Simulation summary

| compound | case | method | remark | result |
|---|---|---|---|---|
| a-SiO₂ (4.1 OH/nm²) | reaction [C4H12NSi]* + Ru(dmbd)(CO)3 → [C4H12NSi]Ru(dmbd)(CO)2* + CO (Ru(dmbd)(CO)3 = tricarbonyl(2,3-dimethylbutadiene)ruthenium) at a full inhibitor layer of bis(dimethylamino)dimethylsilane (bound by SiMe2(NMe2)2 + H* → SiC4H12N* + C2H7N; 2.1 per nm²), less one molecule per cell,, cell footprint 1.45 nm², gas pressure set to 10 Pa | transition-state theory on r2SCAN+rVV10 | not checked against measurements; a higher saddle may lie on the way; an unconfirmed saddle; one patch of a glass that a learned potential made; the reference layer relaxed to a lower form; the slab has a lower form; with estimated vibrations | Arrhenius activation energy of the surface reaction starting from the adsorbed state at 250 °C 1.90 eV; log10 of the prefactor of the reaction from the adsorbed state in s⁻¹ at 250 °C 11.1; log10 of the first-order rate constant for reaction of the adsorbed species, in s⁻¹, at 250 °C -7.3; lg(k_rev/s⁻¹), T = 250 °C 8.0; log10 of the reactive sticking probability at 250 °C -20.6 |
| amorphous Si3N4 with 4.3 NH2 and 4.3 NH per nm² | reaction N-H* + Ru(tmm)(CO)3 → N-Ru(CO)3(tmm·H)* (Ru(tmm)(CO)3 = tricarbonyl(trimethylenemethane)ruthenium) at a full inhibitor layer of benzenethiol (bound by PhSH + NH2* → C6H5S* + NH3; 3.4 per nm²), less one molecule per cell,, 1.16 nm² cell, gas at 10 Pa | transition-state theory on optB88-vdW//r2SCAN+rVV10 | not checked against measurements; its edge-sharing tetrahedra may be unusually reactive; one patch of a glass that a learned potential made; the slab has a lower form; with estimated vibrations | Arrhenius activation energy of the surface reaction starting from the adsorbed state at 250 °C 1.37 eV; log10 of the first-order rate constant for reaction of the adsorbed species, in s⁻¹, at 250 °C -0.1; lg(k_rev/s⁻¹), T = 250 °C 5.3; log10 of the forward turnover frequency in s⁻¹ at 250 °C, neglecting the reverse reaction -7.8 |
| a-Al₂O₃ (7.2 OH/nm²) | reaction [C6H13S]* + Mo(CO)6 → [C6H13S]Mo(CO)5* + CO at a full inhibitor layer of hexanethiol (bound by HexSH + OH* → C6H13S* + H2O; 4.5 per nm²), cell footprint 1.11 nm², gas pressure set to 10 Pa | transition-state theory on rev-vdW-DF2//r2SCAN+rVV10 | not checked against measurements; from a constrained structure, not a true saddle; one patch of a glass that a learned potential made; the slab has a lower form; with estimated vibrations | Arrhenius activation energy of the surface reaction starting from the adsorbed state at 250 °C 3.05 eV; log10 of the first-order rate constant for reaction of the adsorbed species, in s⁻¹, at 250 °C -17.2; lg(k_rev/s⁻¹), T = 250 °C 1.0; log10 of the reactive sticking probability at 250 °C -31.1 |
| bare (100) face of TiN | reaction Mo(NtBu)2(NMe2)2 → Mo(NtBu)2(NMe2)* + NMe2* (Mo(NtBu)2(NMe2)2 = bis(tert-butylimido)bis(dimethylamido)molybdenum) at a full inhibitor layer of pyridine (bound by pyridine → C5H4N* + ½ H2; 4.5 per nm²), less one molecule per cell,, cell footprint 1.78 nm², gas pressure set to 10 Pa | transition-state theory on r2SCAN+rVV10 | not checked against measurements; from a constrained structure, not a true saddle; with estimated vibrations | Arrhenius activation energy of the surface reaction starting from the adsorbed state at 250 °C 1.22 eV; log10 of the prefactor of the reaction from the adsorbed state in s⁻¹ at 250 °C 8.6; log10 of the first-order rate constant for reaction of the adsorbed species, in s⁻¹, at 250 °C -3.2; log10 of the forward turnover frequency in s⁻¹ at 250 °C, neglecting the reverse reaction -12.8 |
| a-HfO₂ (6.7 OH/nm²) | reaction O-H* + Hf(NEtMe)4 → O-Hf(NEtMe)3* + HNEtMe (Hf(NEtMe)4 = tetrakis(ethylmethylamido)hafnium) at a full inhibitor layer of butanethiol (bound by BuSH + OH* → C4H9S* + H2O; 3.3 per nm²), less one molecule per cell,, cell footprint 1.19 nm², gas pressure set to 10 Pa | transition-state theory on rev-vdW-DF2//r2SCAN+rVV10 | not checked against measurements; one patch of a glass that a learned potential made; with estimated vibrations | Arrhenius activation energy of the surface reaction starting from the adsorbed state at 250 °C 0.20 eV; log10 of the first-order rate constant for reaction of the adsorbed species, in s⁻¹, at 250 °C 9.1; lg(k_rev/s⁻¹), T = 250 °C 7.1; log10 of the reactive sticking probability at 250 °C -2.7 |
| clean (110) surface of tungsten | reaction [CH3O3S]* + MoCl5 → Cl* + [CH3O3S]MoCl4* at a full inhibitor layer of methanesulfonic acid (bound by MeSO3H → CH3SO3* + ½ H2; 6.1 per nm²), cell footprint 1.48 nm², gas pressure set to 10 Pa | transition-state theory on rev-vdW-DF2//r2SCAN+rVV10 | not checked against measurements; each molecule is taken to wait as the bound ion; from a constrained structure, not a true saddle; the adsorbed precursor is ionized, so this holds only at about one per cell; with estimated vibrations | Arrhenius activation energy of the surface reaction starting from the adsorbed state at 400 °C 4.61 eV; log10 of the first-order rate constant for reaction of the adsorbed species, in s⁻¹, at 400 °C -23.1 |
| clean (0001) surface of ruthenium | reaction Ru(chd)(CO)3 → Ru(chd)(CO)2* + CO* (Ru(chd)(CO)3 = tricarbonyl(1,3-cyclohexadiene)ruthenium) at a full inhibitor layer of acetylacetone (enol) (bound by Hacac → C5H7O2* + ½ H2; 2.5 per nm²), cell footprint 1.57 nm², gas pressure set to 10 Pa | transition-state theory on optB88-vdW//r2SCAN+rVV10 | not checked against measurements; from a constrained structure, not a true saddle; the inhibitors move aside, over an unknown barrier; the top may be a constrained point on the way into the layer; with estimated vibrations | Arrhenius activation energy of the surface reaction starting from the adsorbed state at 250 °C 1.32 eV; log10 of the first-order rate constant for reaction of the adsorbed species, in s⁻¹, at 250 °C -0.6; lg(k_rev/s⁻¹), T = 250 °C -7.2; log10 of the reactive sticking probability at 250 °C -11.1 |